Calculated properties

Crystal & Space group & Functional & Result \\
\hline
Ba3GaSb2O9 & P-3m1 & r2SCAN meta-GGA & Sb quadrupolar coupling constant C_Q (absolute value) 3.29 MHz; Sb NQR frequency ν_NQR (highest line) 0.987 MHz \\
Br₃Cs₂K & P3̄m1, no. 164 & r2SCAN+rVV10 & K quadrupolar coupling constant C_Q (absolute value) 1.15 MHz; K NQR frequency ν_NQR (highest line) 0.575 MHz \\
B₂Ru₅SiW₂ & P4/mbm, no. 127 & r2SCAN meta-GGA & B quadrupolar coupling constant C_Q (absolute value) 0.204 MHz; B NQR frequency ν_NQR (highest line) 0.102 MHz \\
OZr₂ & P4₂/mnm, no. 136 & r2SCAN meta-GGA & O quadrupolar coupling constant C_Q (absolute value) 1.31 MHz; O NQR frequency ν_NQR (highest line) 0.384 MHz \\
Sr2Cu3InGa4 & P-4m2 & r2SCAN meta-GGA & In quadrupolar coupling constant C_Q (absolute value) 94.5 MHz; In NQR frequency ν_NQR (highest line) 15.7 MHz \\
gallium orthoarsenate & I4₁md, no. 109 & r2SCAN meta-GGA & As quadrupolar coupling constant C_Q (absolute value) 87.3 MHz; As NQR frequency ν_NQR (highest line) 43.7 MHz \\
Ga₂H₂O₉STe & P2₁/m, no. 11 & r2SCAN+rVV10 & H quadrupolar coupling constant C_Q (absolute value) 0.280 MHz; H NQR frequency ν_NQR (highest line) 0.212 MHz; tellurium electric field gradient (V_zz) -47.1 ×10²¹ V/m²; EFG asymmetry parameter η at the Te site 0.05; sulfur electric field gradient (V_zz) 3.17 ×10²¹ V/m²; EFG asymmetry parameter η at the S site 0.67 \\
C₂₄H₄₀CoN₂Si₂ & P1̄, no. 2 & r2SCAN+rVV10 & Co quadrupolar coupling constant C_Q (absolute value) 138 MHz; Co NQR frequency ν_NQR (highest line) 27.8 MHz; silicon electric field gradient (V_zz) 1.37 ×10²¹ V/m²; EFG asymmetry parameter η at the Si site 0.38 \\